Calculated properties

BeHgTe4Zn2 (No. 115), Pmm2 ordering, 57% unlike pairs
functional: DFT (PBEsol)
E − E(Pmm2 order, 29% unlike pairs): 1.655 meV/atom